Computed values

According to r2SCAN, ordered Mg0.8Zn0.2Se(102) surface (P21) has a surface energy of 0.47 J/m².
According to r2SCAN+rVV10, chalcopyrite BeSnAs2 has a κ_L along a at room temperature (BTE, r2SCAN) of 26.34 W/m-K, a phonon thermal conductivity along b at room temperature from r²SCAN Boltzmann transport calculations of 26.34 W/m-K, a lattice thermal conductivity κ_L in the c direction at room temperature from the phonon BTE with the r2SCAN functional of 23.02 W/m-K, a phonon mean free path at 50% cumulative lattice thermal conductivity at room temperature (BTE, r2SCAN) of 241.8 nm, a κ_L (avg., isotopically pure, 300 K, r2SCAN-BTE) of 26.94 W/m-K and a fractional four-phonon contribution to the inverse lifetime of heat-carrying phonons at room temperature from Boltzmann transport theory at the r2SCAN level of 7.6 %.
At the r2SCAN level, ordered Hg0.5Zn0.5S (R3m) shows a formation energy of -0.56 eV atom⁻¹.
At the isotropic Eliashberg theory in r2SCAN level, BaSmAl4 (F-43m) shows a superconducting critical temperature T_c from the isotropic Eliashberg equations of 1.1 K.